Computed values

TlOs(PO4)2 (space group No. 147) | r²SCAN | E_f: -1.81 eV per atom
CuAgIn (space group No. 62) | r²SCAN | E_f: 0.02 eV per atom
RbCdSbBr6 (space group No. 149) | r2SCAN+rVV10 | E_f: -1.07 eV per atom
CoMn4O8 (space group No. 12) | r2SCAN+U | E_f: -1.76 eV per atom
La2IrSn4 (space group No. 38) | r²SCAN | E_f: -0.73 eV per atom
Ca2InSn (space group No. 123) | r²SCAN | E_f: -0.61 eV per atom
Pa3Ru2RhGa3 (space group P-62m) | r²SCAN | E_f: -0.73 eV per atom
Rb2EuP4O12 (space group I-4) | r²SCAN | E_f: -2.58 eV per atom
Ba2IrZnN (space group P4/mmm) | r2SCAN+rVV10 | E_f: -0.50 eV per atom
Nb6VAl (space group No. 200) | r²SCAN | E_f: -0.12 eV per atom
C16H14N2O4S (space group No. 4) | r2SCAN+rVV10 | E_f: -0.19 eV per atom
Rb2PtAs2S6 (space group No. 147) | r2SCAN+rVV10 | E_f: -0.68 eV per atom